{"compound": "monoclinic Tl2Ag2PuSe4", "space_group": "#12", "method": "r2SCAN+rVV10", "calculated band gap [eV]": 0.43}
{"compound": "monoclinic C34H18O2", "space_group": "#5", "method": "HSE06 hybrid DFT", "calculated band gap [eV]": 2.45}